Simulation summary

formula & space group & case & method & result \\
\hline
Na$_2$YCl$_5$ & Cmcm & - & r2SCAN+rVV10 & electron density-of-states effective mass 5.3 m0; 300 K effective density of conduction-band states N$_C$ 3e+20 per cm³; splitting between the lowest and second-lowest conduction bands 0.00 eV; hole mass 2.6 m0; m*$_{DOS}$,h 3.7 m0; effective density of states in the valence band at 300 K 1.8e+20 per cm³ \\
NaNb$_2$O$_4$(AsO$_4$) & P2$_1$/c & - & r2SCAN & first-neighbor distance r(As–O) 1.67 Å; first-neighbor distance r(Nb–O) 1.74 Å; first-neighbor distance r(Na–O) 2.41 Å \\
ErO(OH) & P21/m & - & r2SCAN & electron band mass 0.46 m0 \\
V$_3$OF$_{11}$ & P1 & - & r2SCAN+U+rVV10 shifted to the HSE06 gap & RI at 589 nm (along a) 1.75; refractive index along the b axis at 589 nm 1.76; index of refraction at 589 nm for light polarized perpendicular to the ab-plane 1.89 \\
Cs$_2$NiCl$_6$ & Fm$\bar{3}$m & - & r2SCAN+U+rVV10 & average Bader volume per Cs atom 34.2 Å3; average Bader volume per Ni atom 8.4 Å3; average Bader volume per Cl atom 28.9 Å3 \\
Sc$_3$Se & I$\bar{4}$ & - & r2SCAN & magnetic moment per atom 0.15 μB per atom \\
LaY$_3$Pt$_2$ & Pmc2$_1$ & - & r2SCAN & electric field gradient (EFG) V$_{zz}$ at lanthanum nuclei 5.51 ×10²¹ V/m²; EFG asymmetry parameter η at the La site 0.69; La quadrupolar coupling magnitude 27.5 MHz; highest NQR transition frequency for La 5.59 MHz \\
YPd$_7$Te$_2$ & I4/mmm & - & r2SCAN & DOS at the Fermi level (SOC included) 0.48 per eV per atom \\
Na3PuI6 & C2 & - & r2SCAN+U & magnetic polarization J 0.14 T \\
americium oxychloride & P4/nmm & - & r2SCAN & interband ε$_2$ at 3 eV 0.28; interband ε$_2$ at 5 eV 2.1 \\
half-Heusler GdPtSb & - & 155Gd nuclear gamma resonance (NGR) spectrum & r2SCAN & Gd isomer shift relative to the SmPd$_3$ source 0.40 mm/s; quadrupolar coupling constant at the Gd nucleus -0.01 mm/s; electric field gradient (EFG) V$_{zz}$ at gadolinium nuclei -0.028 ×10²¹ V/m²; EFG asymmetry parameter η at the Gd site 0.00 \\
Rb2Y2Te3S & P3m1 & - & r2SCAN shifted to the HSE06 gap + SOC & n(0) 2.42; ε$_∞$ 5.85; optical constant n at 589 nm 2.71; double refraction at long wavelengths 0.126; 589 nm birefringence 0.260; photon energy at which the direct absorption coefficient reaches 1 μm⁻¹ 2.58 eV \\